crystal & system & theory & isotropic part of the nitrogen-14 hyperfine tensor [MHz] & dipolar hyperfine coupling T of ¹⁴N (A∥ = A$_{iso}$ + 2T) [MHz] & ¹⁴N quadrupole coupling constant e²qQ/h [MHz] & ∫(ρ↑ − ρ↓) dV over the atom's Voronoi cell [electrons] \\
\hline
w-aluminum nitride & nearest-neighbor Y$_{\mathrm{Al}}$–Zn$_{\mathrm{Al}}$ pair, charge 0, spin 1/2, about Cs symmetry, nucleus: N with 2 Al at 1.86 to 1.87 Å, 1 Zn at 2.07 Å and 1 Y at 2.17 Å, with the most spin & PBEsol on HSE06 geometries & 15.1 & 19.9 & 3.37 & 0.424 \\